When Sn$_{5}$SbTe$_{4}$ [I4/mmm, #139] is calculated with r²SCAN+rVV10, the imaginary part of the interband dielectric function at 3 eV is 12 and the imaginary part of the interband dielectric function at 5 eV is 2.1.
When InMnLiCl$_{4}$ [P2$_{1}$/m, #11] is calculated with r²SCAN+U+rVV10, the EFG V$_{zz}$ (Li) is -0.068 ×10²¹ V/m², the electric field gradient asymmetry η at the lithium nucleus is 0.30, the modulus of the lithium nuclear quadrupole coupling e²Qq/h is 0.065 MHz, the maximum lithium nuclear quadrupole resonance (NQR) frequency is 0.033 MHz, the EFG V$_{zz}$ (Mn) is -2.92 ×10²¹ V/m² and the electric field gradient asymmetry η at the manganese nucleus is 0.91.